InSbZn (No. 62) / r²SCAN+rVV10 / mean Bader effective charge Q_B of Zn 0.22 e / mean Bader effective charge Q_B of In 0.37 e / mean Bader effective charge Q_B of Sb -0.59 e
Ge₃Mg₂Y₂ (No. 12) / r2SCAN meta-GGA / mean Bader effective charge Q_B of Y 1.68 e / mean Bader effective charge Q_B of Mg 1.52 e / mean Bader effective charge Q_B of Ge -2.13 e
Fe₃Mn₇ (No. 4) / r2SCAN meta-GGA / mean Bader effective charge Q_B of Mn 0.18 e / mean Bader effective charge Q_B of Fe -0.42 e
Li3TlPa2Se6 (C2/m) / r²SCAN+rVV10 / mean Bader effective charge Q_B of Li 0.91 e / mean Bader effective charge Q_B of Tl 0.49 e / mean Bader effective charge Q_B of Pa 2.08 e / mean Bader effective charge Q_B of Se -1.23 e
C₁₈H₁₆N₄O (No. 15) / r²SCAN+rVV10 / mean Bader effective charge Q_B of C 0.22 e / mean Bader effective charge Q_B of H 0.16 e / mean Bader effective charge Q_B of O -1.28 e / mean Bader effective charge Q_B of N -1.33 e
Pd₅Pt₃ (No. 119) / r2SCAN meta-GGA / mean Bader effective charge Q_B of Pd 0.09 e / mean Bader effective charge Q_B of Pt -0.16 e
Ge₂Sn₂Zr₅ (No. 64) / r2SCAN meta-GGA / mean Bader effective charge Q_B of Zr 1.27 e / mean Bader effective charge Q_B of Sn -1.49 e / mean Bader effective charge Q_B of Ge -1.67 e
CH₄O₂N₂ (No. 19) / r²SCAN+rVV10 / mean Bader effective charge Q_B of C 2.17 e / mean Bader effective charge Q_B of H 0.52 e / mean Bader effective charge Q_B of O -1.29 e / mean Bader effective charge Q_B of N -0.84 e
Ni₅Sc (No. 191) / r2SCAN meta-GGA / mean Bader effective charge Q_B of Sc 1.67 e / mean Bader effective charge Q_B of Ni -0.33 e
Ag₃Br₈Na₄ (No. 12) / r²SCAN+rVV10 / mean Bader effective charge Q_B of Na 0.86 e / mean Bader effective charge Q_B of Ag 0.59 e / mean Bader effective charge Q_B of Br -0.65 e
Hf2Mn (C2/m) / r2SCAN meta-GGA / mean Bader effective charge Q_B of Hf 0.56 e / mean Bader effective charge Q_B of Mn -1.12 e
As₂BiNa₃Sr₂Yb (No. 38) / r²SCAN+rVV10 / mean Bader effective charge Q_B of Na 0.76 e / mean Bader effective charge Q_B of Sr 1.36 e / mean Bader effective charge Q_B of Yb 1.32 e / mean Bader effective charge Q_B of Bi -2.11 e / mean Bader effective charge Q_B of As -2.11 e